Simulation summary

| Formula | Symmetry | Case | Functional | Solution energy of Ni on the Co site [eV] | Solution energy of Ni on the Co site at saturation [eV] | Volume change per Ni atom substituting for Co [Å³] |
|---|---|---|---|---|---|---|
| Sc2Co3Ge5 | Cmc21 | isolated Ni impurity | DFT-PBEsol | -1.00 | -0.32 | 0.4 |